Calculated properties

Calculations on a neutral vacancy on the C sublattice (site 2 of 4) in SnSi3C4 [P3m1, No. 156] (32-atom cell, from the pure elements) with DFT-r2SCAN (remark: doubtful: it includes the strain energy of another functional's geometry) yield a formation enthalpy of 0.5 eV. With DFT-PBEsol, we obtain for a neutral vacancy on the O sublattice (next to 2 Cu) in barium copper oxide Ba2CuO3 [Immm, No. 71] (30-atom cell, from the pure elements) a formation enthalpy of 2.2 eV. Calculations on the (11-20) surface of In2AsSb [P3m1] (9.0 Å film) with DFT-PBE yield an average distance from each atom to its closest neighbor of 2.706 Å, a separation of the film's two opposite outermost atomic planes of 7.687 Å and a minimum nearest-neighbour distance of 2.637 Å. Calculations on chalcopyrite silver gallium selenide(110) surface (4.2 Å film) with DFT-PBE (remark: doubtful: it includes the strain energy of another functional's geometry) yield an E_surf of 0.2 J/m². Calculations on NbWSe3Te [P3m1, No. 156] with vdW-DF-cx (remark: doubtful) yield an electronic DOS in a window of about ±0.4 eV centered on the Fermi energy of 0.483 states/eV per atom. Calculations on SnCSi6 [R3m, No. 160] with DFT (LDA) yield an electronic DOS in a window of about ±0.4 eV centered on the Fermi energy of 0.131 states/eV per atom. With DFT (LDA), we obtain for the W-Mo compound WMo [Imma, No. 74] an electronic DOS in a window of about ±0.2 eV centered on the Fermi energy of 0.523 states/eV per atom and a Fermi velocity averaged over the Fermi surface of 7.388 10⁵ m/s. Calculations on the indium gallium arsenide InGa4As5 [Imm2, No. 44] with DFT-PBE yield a bulk elastic modulus of 58 GPa.